Calculated properties

Crystal; Space group; Functional; Result
Y6Ge2SbS3; C2/m; DFT-r2SCAN; DOS at the Fermi level (SOC included) 0.18 per eV per atom
CaLaMg2Sn2; P-3m1; DFT-r2SCAN; DOS at the Fermi level (SOC included) 0.35 per eV per atom
CsPbSn; P4/nmm; DFT-r2SCAN; DOS at the Fermi level (SOC included) 0.25 per eV per atom
Au12Ca; I4/mmm; DFT-r2SCAN; DOS at the Fermi level (SOC included) 0.25 per eV per atom
Er5Bi3; Pnma; r2SCAN+rVV10; DOS at the Fermi level (SOC included) 0.67 per eV per atom
Au3BiCa2Ga4; P-4m2; DFT-r2SCAN; DOS at the Fermi level (SOC included) 0.31 per eV per atom
Au3InPd6; P21/m; DFT-r2SCAN; DOS at the Fermi level (SOC included) 0.51 per eV per atom
B4Mo2NbW; Amm2; DFT-r2SCAN; DOS at the Fermi level (SOC included) 0.38 per eV per atom
BiCoY4; C2/c; DFT-r2SCAN; DOS at the Fermi level (SOC included) 0.42 per eV per atom
As3GeTe4Y8; R-3m; r2SCAN+rVV10; DOS at the Fermi level (SOC included) 0.34 per eV per atom
Hf2PdZn3; P6/mmm; DFT-r2SCAN; DOS at the Fermi level (SOC included) 0.64 per eV per atom
MgPtRuSn; Pmmm; DFT-r2SCAN; DOS at the Fermi level (SOC included) 0.33 per eV per atom
AgAuBaCa; Amm2; DFT-r2SCAN; DOS at the Fermi level (SOC included) 0.64 per eV per atom
TaTiZn2; P4mm; DFT-r2SCAN; "DOS at the Fermi level (SOC included) 0.48 per eV per atom; binding energy per atom relative to free atoms (SOC included) 3.88 eV per atom"
Au6Ba2CuSn; C2/m; DFT-r2SCAN; DOS at the Fermi level (SOC included) 0.35 per eV per atom
SSn3Ti5; P63/mcm; DFT-r2SCAN; DOS at the Fermi level (SOC included) 0.61 per eV per atom
HfPd2Zn; Pmmn; DFT-r2SCAN; DOS at the Fermi level (SOC included) 0.46 per eV per atom
BaIr4In12; Im-3m; DFT-r2SCAN; DOS at the Fermi level (SOC included) 0.50 per eV per atom
CoIr2La6Rh; R3; DFT-r2SCAN; "DOS at the Fermi level (SOC included) 0.48 per eV per atom; binding energy per atom relative to free atoms (SOC included) 5.07 eV per atom"
GaMn2Pd4Sb; R-3m; DFT-r2SCAN; DOS at the Fermi level (SOC included) 0.38 per eV per atom
Pd7SnTe2; I4/mmm; DFT-r2SCAN; DOS at the Fermi level (SOC included) 0.46 per eV per atom
Al6HfMo; P4/mmm; DFT-r2SCAN; DOS at the Fermi level (SOC included) 0.29 per eV per atom
SrCuAuSn2; I-4m2; DFT-r2SCAN; DOS at the Fermi level (SOC included) 0.32 per eV per atom
B4PtV3; Pmmm; DFT-r2SCAN; "DOS at the Fermi level (SOC included) 0.63 per eV per atom; binding energy per atom relative to free atoms (SOC included) 6.21 eV per atom"